DFT results

When SrAuIn<sub>3</sub>(112) (I4mm) is calculated with r²SCAN, the surface energy γ is 0.62 J/m2. When BaCaMgP2 (Cmc21) is calculated with HSE, the calculated minimum direct band gap is 1.59 eV.